Calculated properties

InGaAl2Sb4 (Pm) by PET-OMat-S (machine-learned potential) => θ_D from elastic constants 236.3 K
niobium molybdenum iridium silicide (NbMoIr₂Si₂) (#26) by SevenNet-l3i5 (machine-learned potential) => θ_D from elastic constants 318.5 K